DFT results

Task: estimate the DFT-r2SCAN result for a He interstitial defect in Al4HfC4 in P-3m1.
Answer: change in total magnetic moment of the cell on adding one He atom 0.00 μ_B

Task: estimate the DFT-r2SCAN result for a He interstitial defect in C14 Ru2Y.
Answer: change in total magnetic moment of the cell on adding one He atom 0.00 μ_B

Q: What does DFT-r2SCAN give for a He interstitial defect in CuLaAsO in P4/nmm?
A: The change in total magnetic moment of the cell on adding one He atom is 0.00 μ_B.

Task: estimate the DFT-r2SCAN result for interstitial He in KSc6Hf2N9 in P-3m1.
Answer: change in total magnetic moment of the cell on adding one He atom 0.00 μ_B

Task: estimate the DFT-r2SCAN result for a He interstitial defect in Ir2LuGe2 in P4/nmm.
Answer: change in total magnetic moment of the cell on adding one He atom 0.00 μ_B

Q: What does DFT-r2SCAN give for interstitial He in Ta3Si2 in I-42m?
A: The change in total magnetic moment of the cell on adding one He atom is 0.00 μ_B.

Task: estimate the DFT-r2SCAN result for a He interstitial defect in Zr7LaKO16 in R3.
Answer: change in total magnetic moment of the cell on adding one He atom 0.00 μ_B

Task: estimate the DFT-r2SCAN result for a He interstitial defect in Cu4PdY in F-43m.
Answer: change in total magnetic moment of the cell on adding one He atom 0.00 μ_B

Q: What does DFT-r2SCAN give for a He interstitial defect in Pt12ZrY3 in P4/mmm?
A: The change in total magnetic moment of the cell on adding one He atom is 0.00 μ_B.

Q: What does DFT-r2SCAN give for a He interstitial defect in Os4ScSi2 in P42/mnm?
A: The change in total magnetic moment of the cell on adding one He atom is 0.00 μ_B.

Task: estimate the DFT-r2SCAN result for interstitial He in ZrNiP2 in P4/nmm.
Answer: change in total magnetic moment of the cell on adding one He atom 0.00 μ_B

Task: estimate the DFT-r2SCAN result for a He interstitial defect in ZrHf2N in Cmmm.
Answer: change in total magnetic moment of the cell on adding one He atom 0.00 μ_B

Q: What does DFT-r2SCAN give for a He interstitial defect in MgZn2-type Ru2Zr?
A: The change in total magnetic moment of the cell on adding one He atom is 0.00 μ_B.

Q: What does DFT-r2SCAN give for a He interstitial defect in NiHfSb in F-43m?
A: The change in total magnetic moment of the cell on adding one He atom is 0.00 μ_B.

Task: estimate the DFT-r2SCAN result for a He interstitial defect in Zr4CN in I41md.
Answer: change in total magnetic moment of the cell on adding one He atom 0.00 μ_B

Task: estimate the DFT-r2SCAN result for a He interstitial defect in VNa3O4 in I-42m.
Answer: change in total magnetic moment of the cell on adding one He atom 0.00 μ_B